Computed values

Sn₂GeSi₂C in Cm by DFT (r2SCAN) -> computed VBM–CBM gap 0.00 eV
SrAl₂Se₄ in Cccm, germanium at the aluminum position, 1 of 16 replaced by hybrid DFT (HSE06) (remark: doubtful: it includes the strain energy of another functional's geometry) -> substitution energy 2.81 eV
(101)-oriented Pd₅Ag surface in P4/mmm, t_film = 10.7 Å by DFT (LDA) -> work function 5.20 eV
MnGaGe in P4/nmm, arsenic at the germanium position, 1 of 8 replaced by DFT (r2SCAN) -> substitution energy -0.17 eV
RhPd₅ in Cmmm by PET-OMat-S (machine-learned potential) -> mean atomic volume 15.1 Å³ per atom
Ir₂Si in Pnma, nickel at the silicon position, 1 of 8 replaced by r2SCAN+rVV10 -> electronic DOS in a window of about ±0.4 eV centered on the Fermi energy 0.551 states/eV per atom
MgCoAs in Pnma by PET-OMat-S (machine-learned potential) -> G_H 41.85 GPa, Young's modulus (Voigt–Reuss–Hill average) 111.2 GPa, VRH Poisson's ratio 0.328, longitudinal wave velocity of the polycrystalline aggregate 5.268 km s⁻¹, transverse acoustic velocity v_T in polycrystalline form 2.664 km s⁻¹, Debye temperature from elastic constants 361.8 K
Ba₂SrIn in P4mm, calcium at the barium position (12-fold site), 1 of 16 replaced by DFT (r2SCAN) -> substitution energy 0.04 eV